{"formula": "Y,Ge-codoped m-ZrO2 (P21/c), 12.5% Y and 6.25% Ge per cation site, compensating V_O on 3.12% of O sites", "case": "zero stress, one Zr26Y4Ge2O62 special quasirandom structure (SQS)", "xc": "HSE06 on r2SCAN+rVV10 geometries", "remark": "not checked against measurements", "calculated band gap (counting any defect levels) [eV]": 5.01}
{"formula": "sulfur-substituted ZnO in the wurtzite structure at an anion-site concentration of 8.33%", "case": "fully relaxed Zn48O44S4 supercell", "xc": "HSE06", "remark": "this method missed its lab check", "calculated band gap (counting any defect levels) [eV]": 2.47}
{"formula": "strontium-doped ZrO2 in the polar Pca2_1 phase, Sr on 6.25% of cation sites with compensating V_O on 3.12% of O sites", "case": "(001)-oriented film at -2% biaxial strain, single Zr30Sr2O62 special quasirandom structure, lowest unconstrained polarization-switching path found for 32 formula units", "xc": "HSE06 on r2SCAN+rVV10 geometries", "calculated band gap (at the transition state) [eV]": 5.12}
{"formula": "AA-stacked bilayer 1T-GeI2", "case": "stacking listed bottom to top, anions in uppercase", "xc": "HSE06 on r2SCAN+rVV10 geometries", "remark": "not checked against measurements", "calculated band gap [eV]": 2.70}
{"formula": "GaN (wurtzite), Dy content 4.17% of cation sites", "case": "zero stress, one Ga46Dy2N48 special quasirandom structure (SQS)", "xc": "HSE06 on r2SCAN+rVV10 geometries", "remark": "this method missed its lab check; 4f levels left out", "calculated band gap (counting any defect levels) [eV]": 3.26}
{"formula": "HfSSe-on-GaSe heterobilayer in the AbbA CbA stacking, HfSSe planes Se-Hf-S bottom to top", "case": "sites labeled bottom to top, uppercase for anions and lowercase for cations, strained to the same lattice parameter", "xc": "rev-vdW-DF2 with spin-orbit coupling", "remark": "not checked against measurements", "calculated band gap [eV]": 0.70}
{"formula": "polar orthorhombic (Pca21) Hf0.5Zr0.5O2 with Sr on 6.25% of the cation sites and compensating vacancies on 3.12% of the O sites", "case": "(001) film at 0% biaxial strain, one quasi-random Hf15Zr15Sr2O62 cell", "xc": "HSE06 on r2SCAN+rVV10 geometries", "remark": "not checked against measurements", "calculated band gap (counting any defect levels) [eV]": 5.11}
{"formula": "GaN:Mg,Zr (16.7 and 16.7 cat%, respectively), layered hexagonal structure with the layers fixed flat", "case": "epitaxially strained to the (0001) plane of the wurtzite phase at -2% biaxial strain, single Ga32Mg8Zr8N48 SQS", "xc": "PBEsol", "remark": "the same calculation in HSE06 missed its lab check", "calculated band gap (counting any defect levels) [eV]": 1.59}
{"formula": "Er:Hf0.5Zr0.5O2 in the antipolar Pbca phase, 6.25 cation% Er, with compensating V_O on 1.56% of O sites", "case": "polar-phase (001) in-plane lattice, ε_∥ = +2%, this phase in its lowest-energy epitaxial orientation, single quasirandom Hf15Zr15Er2O63 supercell", "xc": "HSE06 on r2SCAN+rVV10 geometries", "remark": "not checked against measurements; 4f levels left out", "calculated band gap (counting any defect levels) [eV]": 5.08}
{"formula": "AlN:Be,Zr (16.7 and 16.7 cat%, respectively), layered hexagonal structure with the layers fixed flat", "case": "zero stress, one Al32Be8Zr8N48 special quasirandom structure (SQS)", "xc": "r2SCAN", "remark": "the same calculation in HSE06 missed its lab check", "calculated band gap (counting any defect levels) [eV]": 0.87}
{"formula": "layered hexagonal (held flat) AlN with Mg on 8.33% of the cation sites and Hf on 8.33% of the cation sites", "case": "clamped to the wurtzite phase's (0001) plane at -1% biaxial strain, one quasi-random Al40Mg4Hf4N48 cell", "xc": "r2SCAN+rVV10", "remark": "the same calculation in HSE06 missed its lab check", "calculated band gap (counting any defect levels) [eV]": 2.34}
{"formula": "cubic zinc-blende AlN with 8.33% of the cations substituted by In and 8.33% by Gd", "case": "zero stress, one Al40In4Gd4N48 special quasirandom structure (SQS)", "xc": "HSE06 on r2SCAN+rVV10 geometries", "remark": "this method missed its lab check; 4f levels left out", "calculated band gap (counting any defect levels) [eV]": 4.09}
{"formula": "layered hexagonal (held flat) GaN with Zn on 4.17% of the cation sites and Sn on 4.17% of the cation sites", "case": "stress-free, one quasi-random Ga44Zn2Sn2N48 cell", "xc": "LDA", "remark": "the same calculation in HSE06 missed its lab check", "calculated band gap (counting any defect levels) [eV]": 1.44}
{"formula": "polar orthorhombic HfO2 (space group 29) with a cation-site Ti fraction of 12.5%", "case": "(111) epitaxial film, biaxial strain of +2%, alloy modelled by one Hf28Ti4O64 SQS, spatially uniform switching where the spacer layers turn polar and the polar layers turn into spacers", "xc": "HSE06 on r2SCAN+rVV10 geometries", "calculated band gap (at the transition state) [eV]": 5.00}
{"formula": "wurtzite Al0.75Sc0.25N with Si on 6.25% of the cation sites and compensating vacancies on 2.08% of the cation sites", "case": "(0001) film at +1% biaxial strain, one quasi-random Al32Sc12Si3N48 cell, uniform polarization reversal through the layered hexagonal structure", "xc": "HSE06 on r2SCAN+rVV10 geometries", "calculated band gap (at the transition state) [eV]": 3.04}
{"formula": "wurtzite Zn0.67Mg0.33O:Zr with 4.17% cation-site substitution and 4.17% of cation sites vacant for charge compensation", "case": "zero pressure, single Zn28Mg16Zr2O48 SQS realization, lowest switching path found with all atoms free to move independently, 48 f.u.", "xc": "HSE06 on r2SCAN+rVV10 geometries", "calculated band gap (at the transition state) [eV]": 3.52}
{"formula": "(Al, Mo) co-doped monoclinic ZrO2 (P21/c) with 12.5% Al and 6.25% Mo on the cation sites", "case": "zero stress, one Zr26Al4Mo2O64 special quasirandom structure (SQS)", "xc": "HSE06 on r2SCAN+rVV10 geometries", "remark": "not checked against measurements; the monoclinic phase is strongly distorted", "calculated band gap (counting any defect levels) [eV]": 3.32}
{"formula": "(La, P) co-doped monoclinic Hf0.5Zr0.5O2 (P21/c) with 3.12% La and 3.12% P on the cation sites", "case": "zero stress, one Hf15Zr15LaPO64 special quasirandom structure (SQS)", "xc": "HSE06", "remark": "not checked against measurements", "calculated band gap (counting any defect levels) [eV]": 5.48}
{"formula": "layered hexagonal (held flat) GaN with Be on 4.17% of the cation sites and Ti on 4.17% of the cation sites", "case": "stress-free, one quasi-random Ga44Be2Ti2N48 cell", "xc": "PBEsol", "remark": "the same calculation in HSE06 missed its lab check", "calculated band gap (counting any defect levels) [eV]": 1.54}
{"formula": "Tm-doped m-Hf0.5Zr0.5O2 (P21/c), 6.25 cat% Tm, with 1.56% compensating O vacancies", "case": "zero stress, one Hf15Zr15Tm2O63 special quasirandom structure (SQS)", "xc": "PBEsol", "remark": "not checked against measurements; 4f levels left out", "calculated band gap (counting any defect levels) [eV]": 3.65}
{"formula": "non-polar orthorhombic (Pbcn) HfO2 with Ca on 3.12% of the cation sites and Mo on 3.12% of the cation sites", "case": "stress-free, one quasi-random Hf30CaMoO64 cell", "xc": "r2SCAN", "remark": "not checked against measurements", "calculated band gap (counting any defect levels) [eV]": 2.61}
{"formula": "(Al_Mg)_2(Li_Mg)_2 in rock-salt MgO, 16-f.u. cell", "case": "most stable of the configurations tested, unstressed P4/mmm structure", "xc": "HSE06 on r2SCAN+rVV10 geometries", "remark": "not checked against measurements", "calculated band gap [eV]": 6.99}
{"formula": "anatase cell of 16 TiO2 units in which lutetium replaces 1 of the titanium atoms and fluorine replaces 1 of the oxygen atoms", "case": "lowest-energy configuration found, zero stress, space group Pm", "xc": "HSE06 on r2SCAN+rVV10 geometries", "remark": "not checked against measurements; 4f levels left out", "calculated band gap [eV]": 3.72}
{"formula": "Ho-doped m-ZrO2 (P21/c), 6.25 cat% Ho, with 1.56% compensating O vacancies", "case": "zero stress, one Zr30Ho2O63 special quasirandom structure (SQS)", "xc": "HSE06", "remark": "not checked against measurements; 4f levels left out", "calculated band gap (counting any defect levels) [eV]": 5.22}